With r2SCAN, we obtain for the intrinsic stacking fault on (111) in BAs [F-43m] (with 10×10²⁰ free electrons per cm³) (remark: not checked against measurements) a fault energy per unit area of 73.8 mJ/m².
Calculations on the inclusion of four cubically stacked layers on (0001) in Ti [P63/mmc] (both faces together) with PBEsol on r2SCAN geometries (remark: not checked against measurements) yield a fault energy per unit area of 572 mJ/m².
Calculations on the intrinsic I_1 fault on the (0001) plane in hexagonal GaN [P6₃mc] (p = 2×10²⁰ cm⁻³) with HSE06 on r2SCAN geometries (remark: not checked against measurements) yield a fault energy per unit area of 34.4 mJ/m².
With RPBE on r2SCAN geometries, we obtain for the extrinsic SF on (0001) in hexagonal Hf [P6₃/mmc] (remark: not checked against measurements) a fault energy per unit area of 417 mJ/m².
With RPBE on r2SCAN geometries, we obtain for the intrinsic SF on (111) in a disordered face-centred cubic Cu₀.₈₃₃Ni₀.₁₆₇ alloy (local composition same as the bulk alloy (unsegregated)) (remark: the same calculation in r2SCAN missed its lab check) a stacking-fault energy γ_SF of 56.6 mJ/m².
Calculations on the inclusion of four hexagonally stacked layers on (111) in Ru [Fm-3m] (both faces together) with PBEsol on r2SCAN geometries (remark: not checked against measurements) yield a fault energy per unit area of -1127 mJ/m².
With LDA on r2SCAN geometries, we obtain for the intrinsic I_2 fault on the (0001) plane in hexagonal ZnO [P6₃mc] (ε_⊥ = +3% (tension positive), energies as enthalpies at the resulting constant normal stress) (remark: not checked against measurements) a fault energy per unit area of 41.9 mJ/m².
Calculations on the antiphase domain boundary on (112) in cubic InP [F-43m] (after in-plane rigid-body translation from the ideal structure, average of two inequivalent boundaries) with PBEsol on r2SCAN geometries (remark: not checked against measurements; the two boundaries charge each other, so it depends on their spacing) yield a fault energy per unit area of 601 mJ/m².
Calculations on the (111) intrinsic stacking fault in cubic GaSb [F-43m] (ε_zz = −3% (z ∥ plane normal), enthalpy at the corresponding fixed σ_zz) with PBEsol on r2SCAN geometries (remark: not checked against measurements) yield a fault energy per unit area of 59.3 mJ/m².
Calculations on the (111) intrinsic stacking fault in cubic Au [Fm-3m] (short repeat cell) with RPBE on r2SCAN geometries (remark: the same calculation in r2SCAN missed its lab check on alloys) yield a fault energy per unit area of 24.3 mJ/m².
With LDA on r2SCAN geometries, we obtain for the I1 stacking fault on (0001) in InN [P63mc] (with 10×10²⁰ free electrons per cm³) (remark: not checked against measurements) a fault energy per unit area of 28.0 mJ/m².
With LDA on r2SCAN geometries, we obtain for the antiphase boundary on (110) in GaAs [F-43m] (after sliding sideways from the ideal structure, with 2×10²⁰ free holes per cm³) (remark: not checked against measurements) a fault energy per unit area of 413 mJ/m².
Calculations on the (111) intrinsic stacking fault in cubic Al [Fm-3m] (ε_zz = −3% (z ∥ plane normal), enthalpy at the corresponding fixed σ_zz) with LDA on r2SCAN geometries (remark: not checked against measurements) yield a fault energy per unit area of 163 mJ/m².
With HSE06 on r2SCAN geometries, we obtain for the intrinsic stacking fault on (111) in AlSb [F-43m] (under 2% tensile biaxial strain in the plane) (remark: not checked against measurements) a fault energy per unit area of 37.1 mJ/m².
With LDA on r2SCAN geometries, we obtain for the antiphase boundary on (110) in AlAs [F-43m] (after sliding sideways from the ideal structure, with 10×10²⁰ free electrons per cm³) (remark: not checked against measurements) a fault energy per unit area of 865 mJ/m².
With HSE06 on r2SCAN geometries, we obtain for the antiphase domain boundary on (110) in cubic ZnSe [F-43m] (electron-doped to 10×10²⁰ free carriers/cm³, after lateral sliding from ideal registry) (remark: not checked against measurements; the cell has little or no gap) a fault energy per unit area of 770 mJ/m².